DFT results

* VCoGe [P63/mmc], -0.8% biaxial strain in the (0001) plane: hybrid DFT (HSE06) (remark: doubtful: the average over energy may be far from the value at the Fermi level itself, and can even change the other way) N(E) within ~0.2 eV of EF 0.714 states/eV per atom
* GaAlInAs2P [Cm]: DFT (r2SCAN) conduction-band effective mass 0.13 m₀
* InRuBa2O6 [Fm-3m], +1% biaxial strain in the (111) plane: AM05 (remark: not the ground state) magnetic moment 0.30 Bohr magnetons per atom
* AgAl4ScSe8 [R3m]: DFT-PBEsol GH 23.51 GPa, Young's modulus (Voigt–Reuss–Hill average) 63.44 GPa, highest zone-center phonon frequency of the computed cell 369.4 1/cm, ΔE_mix vs. F-43m Sc5AgSe8 and F-43m Al5AgSe8 14.80 meV/atom, ν (Hill average) 0.349, longitudinal sound velocity vl (polycrystalline) 4.611 km/s
* Al3PAsSb [P3m1]: PET-MAD-S 1.6 (machine-learned potential) bulk modulus B 64 GPa
* MgBa2Te2I2 [I4/mmm]: DFT (r2SCAN) E_f -1.77 eV atom⁻¹
* AlCo2Ti2 [Immm]: hybrid DFT (HSE06) E_f -0.22 eV atom⁻¹
* Mg5CdPt4Au2 [I4/mmm], at 15 GPa: MACE-MPA-0 (machine-learned potential) V/N 15.2 A^3/atom
* ZnHgSe2 [Cm]: DFT (r2SCAN) V/N 25.9 A^3/atom
* Pb3Sn2Si3 [Cmm2]: PET-MAD-S 1.6 (machine-learned potential) V/N 31.1 A^3/atom
* K2NiF4-type MgRb2F4: DFT-PBEsol E_f -3.11 eV atom⁻¹
* AuSbO4 [I-4]: DFT (r2SCAN) (remark: doubtful: two programs disagree under PBEsol) hole eff. mass (directional harmonic avg.) 2.348 m₀